Compound; Space group; Case; Theory; Theoretical electronic band gap [eV]
layered hexagonal MgMoN2; -; -; HSE06; 1.26
TaNbRu4Cu2; I4/mmm; -; r2SCAN; 0.00
AgAsO3; R-3; -; evGW0@r²SCAN; 2.46
VFeSb; F-43m; +1.5% uniaxial strain along [001]; GW (G0W0 from PBEsol); 0.41